DFT results

| formula | space group | system | theory | remark | result |
|---|---|---|---|---|---|
| TmTl | - | (110) film, about 11 Å thick, with Hg for the outermost Tl | HSE12s | doubtful | E_vac − EF 3.56 eV |
| tetragonal RuSn₂ | I4/mcm | - | DFT-LDA | - | density of states within about 0.4 eV of the Fermi energy 0.688 states/eV per atom |